Computed values

compound & space group & case & theory & remark & result \\
\hline
CuNi₄(110) surface & I4/m & 7.8 Å thick & HSE06 & doubtful: the cells may be in different spin or electronic states, so their differences needn't come from the stated change & net magnetization 0.71 μ_B/atom \\
AsSSe₆Sn₃Ti & Cm & dopants close together & LDA & doubtful: it includes the strain energy of another functional's geometry & pair binding energy (negative = bound) -0.483 eV \\
Hf₆PtSn & Pm-3 & Cu_Pt defect, 1 out of 4 & r2SCAN & - & substitutional energy 2.54 eV \\
Fe₂Pb₃V & Cmmm & - & r2SCAN & - & E_form 0.28 eV per atom \\
Rb4RhO5 & I4 & F substituting for O (site 1 of 2), 1 in 15 & DD-r2SCANH & - & calculated gap between the highest occupied and lowest unoccupied levels 1.224 eV; net μ_spin per cell 8 μ_B; maximum site-projected spin moment 1.389 μ_B \\
BeI₄Zn & C2 & Se_I defect, 1 out of 24 & r2SCAN+D3(BJ) & - & net μ_spin per cell 1 μ_B; maximum site-projected spin moment 0.419 μ_B \\
Ru₃W & I4/mmm & - & MACE-MPA-0 (machine-learned potential) & - & G_VRH 154.1 GPa; Hill Young's modulus E_H 397.9 GPa; stiffness matrix element C11 465.3 GPa; stiffness matrix element C12 240.2 GPa; stiffness matrix element C13 245.9 GPa; stiffness matrix element C33 468.7 GPa \\
B₂Nb₃ & P4/mbm & Mg_Nb defect (12-fold site), 1 out of 18 & WC & - & density of electronic states g(E) within roughly 0.4 eV on either side of the Fermi level 0.357 states/eV per atom \\
LiNbO3-type LiO₃U & - & - & PBEsol & - & maximum site-projected spin moment 0.846 μ_B \\
Al₄CaPt & P2₁/m & Pb_Al defect (4-fold site), 1 out of 16 & BLYP & doubtful: it includes the strain energy of another functional's geometry & substitutional energy 1.71 eV \\
Heusler AlAu₂Sc(110) surface & - & 9.2 Å thick & vdW-DF-cx & - & density of electronic states g(E) within roughly 0.2 eV on either side of the Fermi level 0.504 states/eV per atom \\
C₂TaTi & P4mm & Hf_Ta defect (site 3 of 3), 1 out of 12 & r2SCAN & - & length of lattice vector a 3.122 angstrom; cell length c 13.21 angstrom; mean dopant–neighbour distance over the 6 closest atoms 2.237 angstrom; change in average atomic volume 0.553 % \\
Au6AgIn2 & P42/mnm & - & PET-OMAD-S (machine-learned potential) & - & E_form -0.12 eV per atom \\
La8GeTe4S3 & R-3m & neutral La vacancy (next to 1 Ge, 2 S and 3 Te), 32-atom cell & r2SCAN & - & mean radial displacement of the defect's first coordination shell (positive outward) 0.021 angstrom; largest atomic shift in the host crystal 0.124 angstrom \\
BPt(11-20) surface & P-3m1 & 9.2 Å thick & HISS+SOC & doubtful: it includes the strain energy of another functional's geometry & surface formation energy 2.08 J/m^2 \\
Al₅Mn & P-62m & - & PBEsol & - & bulk modulus K 120 GPa \\